{"formula": "Al2Ga2GeO8", "sg": "C2/m, no. 12", "case": "uniaxial strain ∥ [001]: +2%, transverse dimensions constant", "xc": "PBEsol", "energy relative to the unstrained cell [meV/atom]": 4.121, "uniaxial stress, positive in tension [GPa]": 6.681}